Calculated properties

formula; space group; system; functional; remark; result
CuPt6Fe; P4/mmm; copper-site gallium (Ga_{Cu}), 1 in every 4 substituted; DFT-PBEsol; -; "density of states within about 0.4 eV of the Fermi energy 0.858 states/eV per atom; spin polarisation in the vicinity of the Fermi level -8.28 %; largest on-site spin moment 3.239 Bohr magnetons"
SnPdTi6; Pm-3; neutral tin monovacancy (V_{Sn}), periodic cell with 32 atoms; optB88-vdW; -; density of states within about 0.4 eV of the Fermi energy 1.375 states/eV per atom
BaPbCl4; P4/mmm; -; DFT (LDA); doubtful: it includes the strain energy of another functional's geometry; ΔEf -2.0 eV atom⁻¹
Sn2TaBa3O9; P4/mmm; -; DFT-HSE06; -; density of states within about 0.4 eV of the Fermi energy 0.064 states/eV per atom
LuSi2TaO8; I-4m2; neutral oxygen monovacancy (V_{O}) (site 2 of 2), periodic cell with 36 atoms; DFT-HSE06; -; "average outward displacement of the defect's nearest neighbors -0.210 Å; maximum atomic displacement in the host lattice 0.225 Å"
AuPb3; I-42m; -; DFT-HSE06; -; density of states within about 0.4 eV of the Fermi energy 0.430 states/eV per atom
Pd2YbSi; Pnma; (010) facet, 3.4 Å thick layer; optPBE-vdW; -; workfunction 4.7 eV
ordered ZrTe0.5Se0.5; Pmc21; -; vdW-DF-cx; -; ΔEf -1.1 eV atom⁻¹
MoNb2Se6; P-1; neutral niobium-on-molybdenum antisite defect (Nb_{Mo}), 36 atoms per supercell, pure elements as reference; rVV10; -; formation energy -0.9 eV
AlIn2; Fddd; neutral aluminum-on-indium antisite defect (Al_{In}) (13-fold site), periodic cell with 36 atoms; DFT (LDA); -; density of states within about 0.4 eV of the Fermi energy 0.448 states/eV per atom
Cu3MgSr2As4; C222; copper-site manganese (Mn_{Cu}) (5-fold site), 1 in every 9 substituted; DFT-HSE06; doubtful: it includes the strain energy of another functional's geometry; substitution energy 0.1 eV
Cu2Ni2Co; P-3m1; -; EAM (force field); -; bulk modulus K 148 GPa
TaMoN; P4/nmm; (110) surface, 8.7 Å film; SevenNet-l3i5 (machine-learned potential); -; surface formation energy 2.3 J/m2
SnAg5; Cmmm; -; EV93; -; density of states within about 0.2 eV of the Fermi energy 0.291 states/eV per atom
TlSnCl3; P-1; -; TM; -; "calculated maximum bandgap in the neighbourhood of the Fermi energy 2.682 eV; calculated energy separation between the highest filled and lowest empty states 2.682 eV"
Al3Pt4MgCa2; P-4m2; -; vdW-DF2; -; density of states within about 0.4 eV of the Fermi energy 0.455 states/eV per atom
Ag4In; R-3m; -; r²SCAN+SOC; doubtful: it includes the strain energy of another functional's geometry; ΔEf 0.0 eV atom⁻¹
TiRbSe2; C2/c; (001) facet, 11.0 Å thick layer; DFT-r2SCAN; -; largest on-site spin moment 0.871 Bohr magnetons
GaTi; P-1; neutral gallium interstitial (Ga_{i}), periodic cell with 32 atoms; DFT-PBEsol; doubtful: it relaxed to a cell whose proportions differ from the given one's by over 8%; density of states within about 0.4 eV of the Fermi energy 0.708 states/eV per atom
Ra2TeF2; I4/mmm; -; HLE16; doubtful; hole effective mass (harmonic mean over directions) 1.014 mₑ
ordered Hf0.4Zr0.6Se1.4Te0.6; P1; selenium-site arsenic (As_{Se}) (site 4 of 7), 1 in every 14 substituted; PET-OMat-S (machine-learned potential); doubtful: it includes the strain energy of another functional's geometry; substitution energy 1.7 eV
RuMo4Nb5; P4/mmm; (101) facet, 12.5 Å thick layer; PET-MAD-S 1.6 (machine-learned potential); -; surface formation energy 3.0 J/m2
In2CuPd3; P4/mmm; (110) facet, 4.6 Å thick layer; DFT-PBEsol; -; surface formation energy 1.1 J/m2
TiLaGe; P4/nmm; (100) facet, 6.2 Å thick layer; DFT-PBEsol; doubtful; magnetization M 0.2 μB per atom
InTa3; Pm-3n; neutral indium-on-tantalum antisite defect (In_{Ta}), periodic cell with 32 atoms; DFT-HSE06; -; density of states within about 0.4 eV of the Fermi energy 0.810 states/eV per atom
Mg2ScTaO6; R3; neutral O vacancy (site 2 of 2), 40-atom cell, from the pure elements; MACE-MPA-0 (machine-learned potential); -; formation energy 6.7 eV
NiSbO2; C2221; neutral oxygen monovacancy (V_{O}), periodic cell with 32 atoms; DFT-r2SCAN; -; "average outward displacement of the defect's nearest neighbors -0.268 Å; maximum atomic displacement in the host lattice 0.826 Å"
Ni3Rh2; Immm; -; HSE12s; -; magnetization M 1.0 μB per atom
AlAgSr2; P21/m; -; PET-OMat-S (machine-learned potential); doubtful: it relaxed to a cell whose proportions differ from the given one's by over 8%; ΔEf -0.2 eV atom⁻¹
MoZrSi; Pnma; (001) facet, 8.2 Å thick layer; optB88-vdW; -; density of states within about 0.2 eV of the Fermi energy 0.704 states/eV per atom
CaAg3Ga3; P21/m; -; DFT-PBEsol; -; "density of states within about 0.4 eV of the Fermi energy 0.370 states/eV per atom; G_Hill 24.77 GPa; modulus of elasticity (Hill average) 66.87 GPa; Poisson's ratio (Hill) 0.350; polycrystalline longitudinal elastic wave velocity vl 3.803 km/s; transverse elastic wave velocity in the polycrystal 1.829 km/s"
Ba2RhPdGa; P4/nmm; neutral Pd-on-Ga antisite, 30-atom cell, from the pure elements; PET-OMAD-S (machine-learned potential); -; formation energy 1.2 eV